Simulation summary

LaRuPdGe2 (I-4m2)
functional: r²SCAN
nearest neighbours (Pd–Ge): 2.48 Å
nearest neighbours (Ru–Ge): 2.48 Å
nearest neighbours (La–Ge): 3.27 Å